Computed values

compound; symmetry; case; method; remark; result
BaGeS2; Pm, #6; -; DFT-PBEsol; -; conduction-band effective mass 0.72 m0
Pb5SSe3Te; R3m, #160; -; DFT (LDA); -; V/N 27 Å^3/atom
HfTa2NbC4; P4/mmm, #123; -; SevenNet-l3i5 (machine-learned potential); -; compression modulus 296 GPa
LiMn2GaO4; I-42m, #121; -; DFT-HSE06; not the ground state; "density ρ 4.237 g/cm³; avg. NN distance rNN 1.930 Å; lattice constant a 4.648 Å; c-axis length 9.089 Å; average nearest-neighbor distance at the 4-coordinate Mn site 2.049 Å"
YInSc2Al2N6; Cm, #8; applied [001]–[010] shear of +3%; DFT-PBEsol; -; "min. optical phonon freq. at Γ (imag. as negative) 130.7 cm-1; mean electronic dielectric constant ε∞ 8.578; static refractive index n(0) averaged over directions 2.929"
Ir3Ru; P4/mmm, #123; -; vdW-DF-C09; -; "electronic density of states near the Fermi level (within about 0.2 eV) 0.906 states/eV per atom; ⟨vF⟩ 6.396 10⁵ m/s"
Mg2Hf2AsP3; Pm, #6; -; DFT-PBEsol; -; V/N 19 Å^3/atom
Li2BaTiO4; I-42m, #121; -; PBEsol+U; -; computed minimum vertical band gap 4.566 eV